Calculated properties

We ran DFT-PBEsol on In4YN5 (No. 87) and found that its calculated band gap is 0.4 eV.
We ran PET-OMat-S (machine-learned potential) on NbHfPb2S6 (No. 25) (remark: without LO-TO splitting) and found that its top zone-centre optical mode is 446 cm⁻¹.
We ran SCC-DFTB+LJ (tight binding) on a 2D slab of C (both in-plane lattice constants changed by +0.8%) (remark: without LO-TO splitting) and found that its top zone-centre optical mode is 1719 cm⁻¹.
When SnAuCdLi (No. 216) is calculated with DFT (r2SCAN), the electronic density of states near the Fermi level (within about 0.2 eV) is 0.227 states/eV per atom.